First-principles data

The point defect Ta_Nb in Nb2MoNi (space group P4/mmm) (1 of 16 replaced) was studied in DFT (r2SCAN), where its length of lattice vector a equals 3.217 Å, its c equals 6.018 Å, its mean distance between the dopant and its 14 nearest neighbours equals 2.862 Å and its per-atom volume change ΔV/V0 equals 0.212 %. The point defect As_S in TaPt2SSe5 (space group P3m1) (1 of 4 replaced) was studied in r2SCAN+D3(BJ), where its length of lattice vector a equals 3.627 Å, its c equals 16.76 Å, its mean distance between the dopant and its 3 nearest neighbours equals 2.483 Å and its per-atom volume change ΔV/V0 equals -1.047 %. The point defect Hf_Zr in LaZrTe3 (space group C2/m) (1 of 6 replaced) was studied in DFT (r2SCAN), where its length of lattice vector a equals 15.82 Å, its b equals 4.180 Å, its c equals 11.68 Å, its mean distance between the dopant and its 6 nearest neighbours equals 2.906 Å and its per-atom volume change ΔV/V0 equals -0.171 %. Mg3In2SnO8 (space group Cm) was studied in hybrid DFT (HSE06), where its length of lattice vector a equals 17.32 Å, its b equals 3.405 Å and its c equals 5.877 Å. Within DFT (r2SCAN), Ag2Cu3 (space group P4/mmm) is found to have a length of lattice vector a of 2.825 Å, a c of 17.31 Å, a density ρ of 9.772 g/cm^3, a mean nearest-neighbour distance of 2.581 Å and a shortest nearest-neighbor distance of 2.467 Å. Within DFT (r2SCAN), ZnTiN2 (space group I-42d) is found to have a length of lattice vector a of 4.576 Å and a c of 9.132 Å. Within DFT (r2SCAN), the point defect Pb_Zn in kesterite Cu2ZnGeS4 (space group I-4) (1 of 5 replaced) is found to have a length of lattice vector a of 5.338 Å, a c of 10.73 Å, a mean distance between the dopant and its 4 nearest neighbours of 2.758 Å and a per-atom volume change ΔV/V0 of 3.127 %. Within DFT (r2SCAN), the point defect Si_Al in Ag7Al (space group Fm-3m) (1 of 4 replaced) is found to have a length of lattice vector a of 8.159 Å, a mean distance between the dopant and its 12 nearest neighbours of 2.886 Å and a per-atom volume change ΔV/V0 of -0.144 %. Within DFT (r2SCAN), CaCu6O8 (space group Fm-3m) is found to have a length of lattice vector a of 9.148 Å. Cd2HgZnTe4 (space group P1) was studied in hybrid DFT (HSE06), where its length of lattice vector a equals 4.561 Å, its b equals 7.905 Å, its c equals 7.917 Å, its density ρ equals 6.175 g/cm^3, its mean nearest-neighbour distance equals 2.752 Å and its mean nearest-neighbour (NN) distance of zinc for a coordination number of 4 equals 2.694 Å. Hf2Co2Zn (space group Immm) was studied in DFT (r2SCAN), where its length of lattice vector a equals 4.008 Å, its b equals 5.168 Å, its c equals 7.349 Å, its density ρ equals 11.79 g/cm^3, its mean nearest-neighbour distance equals 2.447 Å and its shortest nearest-neighbor distance equals 2.295 Å. Within DFT (r2SCAN), PtPdNi2Si2 (space group P4mm) is found to have a length of lattice vector a of 3.544 Å and a c of 6.015 Å. BeTe (space group F-43m) was studied in DFT (r2SCAN), where its length of lattice vector a equals 5.663 Å, its density ρ equals 4.997 g/cm^3, its mean nearest-neighbour distance equals 2.452 Å and its mean nearest-neighbour (NN) distance of beryllium for a coordination number of 4 equals 2.452 Å. In experiments on BeTe (F-43m), a = 5.626 Å (sphalerite, 298 K) and the density is 5.09 g/cm³ (zincblende, calculated density). Within DFT (r2SCAN), Cs2VBr6 (space group Fm-3m) is found to have a length of lattice vector a of 10.75 Å. The point defect Cd_Ir in NaBaIrH6 (space group F-43m) (1 of 4 replaced) was studied in DFT (r2SCAN), where its length of lattice vector a equals 7.816 Å, its mean distance between the dopant and its 6 nearest neighbours equals 1.924 Å and its per-atom volume change ΔV/V0 equals 1.216 %. Hg2SiS4 (space group I-42m) was studied in hybrid DFT (HSE06), where its length of lattice vector a equals 5.933 Å, its c equals 9.955 Å, its density ρ equals 5.284 g/cm^3, its mean nearest-neighbour distance equals 2.251 Å and its shortest nearest-neighbor distance equals 2.127 Å.